r2SCAN meta-GGA run on Au₄Zn₃Al₅ [P4̄3m, no. 215] finished: lowest principal plasma energy = 7.74 eV, fraction of incident solar radiation absorbed by a flat surface = 19 %, plasmonic quality factor −ε_1/ε_2 at 633 nm = 4.04, 633 nm reflectivity = 90 %, visible light transmission (VLT) at 10 nm film thickness = 55 %
r2SCAN meta-GGA run on LiGeSb [F4̄3m, no. 216], wavelength: 250, thickness: 10 finished: lowest principal plasma energy = 3.71 eV, energy E_pl of the lowest-lying plasmon = 5.05 eV, width of the transparency window above the lowest plasmon = 0.12 eV, CIE L* = 96, colour coordinate a* = 0.00, b* value = 0.00
r²SCAN+rVV10 run on Lu₃H₂Br₄ [P3̄m1, no. 164] finished: lowest principal plasma energy = 0.12 eV, fraction of incident solar radiation absorbed by a flat surface = 72 %, plasmonic quality factor −ε_1/ε_2 at 633 nm = 0.00, 633 nm reflectivity = 17 %, daylight transmission through a film of thickness 10 nm = 71 %
GGA-PBEsol run on SrZn₂Sn₂ [I4/mmm, no. 139], wavelength: 800, thickness: 10 finished: lowest principal plasma energy = 2.37 eV, 800 nm reflectivity = 68 %, plasmonic quality factor −ε_1/ε_2 at 800 nm = 0.26, CIE L* = 81, colour coordinate a* = 1, b* value = -5
r2SCAN meta-GGA run on Rb2AuTl [I4/mmm] finished: lowest principal plasma energy = 1.94 eV, fraction of incident solar radiation absorbed by a flat surface = 61 %, plasmonic quality factor −ε_1/ε_2 at 633 nm = 0.00, 633 nm reflectivity = 23 %, visible light transmission (VLT) at 10 nm film thickness = 63 %, absolute reflectance anisotropy between polarizations at 633 nm = 26 points
r2SCAN meta-GGA run on SeIBr₂ [Imm2, no. 44], wavelength: 633, thickness: 10 finished: lowest principal plasma energy = 0.19 eV, second-highest principal plasma energy divided by the highest = 0.07, width of the transparency window above the lowest plasmon = 3.29 eV, 633 nm reflectivity = 53 %, plasmonic quality factor −ε_1/ε_2 at 633 nm = 0.00, CIE L* = 78
r²SCAN+rVV10 run on Rb₃C₆H₂ [R3̄m, no. 166] finished: lowest principal plasma energy = 0.72 eV, fraction of incident solar radiation absorbed by a flat surface = 57 %, plasmonic quality factor −ε_1/ε_2 at 1064 nm = 4.30, 1064 nm reflectivity = 62 %, visible light transmission (VLT) at 10 nm film thickness = 97 %, absolute reflectance anisotropy between polarizations at 1064 nm = 86 points
GGA-PBEsol run on ScAlGe [Cmcm, no. 63], wavelength: 250, thickness: 10 finished: lowest principal plasma energy = 3.38 eV, second-highest principal plasma energy divided by the highest = 0.88, 250 nm reflectivity = 58 %, plasmonic quality factor −ε_1/ε_2 at 250 nm = 0.51, CIE L* = 79, colour coordinate a* = 1
r²SCAN+rVV10 run on PbW₂O₂Cl₆ [Immm, no. 71] finished: lowest principal plasma energy = 0.15 eV, fraction of incident solar radiation absorbed by a flat surface = 67 %, plasmonic quality factor −ε_1/ε_2 at 633 nm = 0.00, 633 nm reflectivity = 23 %
GGA-PBEsol run on Mg4Al3Ge4 [C2/m], wavelength: 300, thickness: 10 finished: lowest principal plasma energy = 3.78 eV, 300 nm reflectivity = 76 %, plasmonic quality factor −ε_1/ε_2 at 300 nm = 1.60, CIE L* = 85, colour coordinate a* = -2, b* value = -4
GGA-PBEsol run on V₂Pd [P4/nmm, no. 129], wavelength: 633, thickness: 10 finished: lowest principal plasma energy = 2.97 eV, 633 nm reflectivity = 64 %, plasmonic quality factor −ε_1/ε_2 at 633 nm = 0.15, CIE L* = 83, colour coordinate a* = 2, b* value = 3
GGA-PBEsol run on MgCuGe [P4/nmm], wavelength: 300, thickness: 10 finished: lowest principal plasma energy = 4.99 eV, second-highest principal plasma energy divided by the highest = 1, width of the transparency window above the lowest plasmon = 0.00 eV, 300 nm reflectivity = 63 %, plasmonic quality factor −ε_1/ε_2 at 300 nm = 0.76, CIE L* = 67
r2SCAN meta-GGA run on BaCuTe₂ [P4/nmm, no. 129], wavelength: 633, thickness: 10 finished: lowest principal plasma energy = 0.50 eV, 633 nm reflectivity = 22 %, plasmonic quality factor −ε_1/ε_2 at 633 nm = 0.00, CIE L* = 54, colour coordinate a* = 4, b* value = -12
r2SCAN meta-GGA run on MgPd₂Al [Fm3̄m, no. 225], wavelength: 850, thickness: 10 finished: lowest principal plasma energy = 8.26 eV, second-highest principal plasma energy divided by the highest = 1, 850 nm reflectivity = 95 %, plasmonic quality factor −ε_1/ε_2 at 850 nm = 7.79, CIE L* = 83, colour coordinate a* = 4
GGA-PBEsol run on PtAlGe [F-43m], wavelength: 633, thickness: 10 finished: lowest principal plasma energy = 6.81 eV, 633 nm reflectivity = 47 %, plasmonic quality factor −ε_1/ε_2 at 633 nm = 0.17, CIE L* = 73, colour coordinate a* = 1, b* value = 1
GGA-PBE run on CaPd₄In₃ [Im3̄m, no. 229], wavelength: 633, thickness: 10 finished: lowest principal plasma energy = 6.64 eV, 633 nm reflectivity = 59 %, plasmonic quality factor −ε_1/ε_2 at 633 nm = 0.70, CIE L* = 78, colour coordinate a* = 0.00, b* value = 8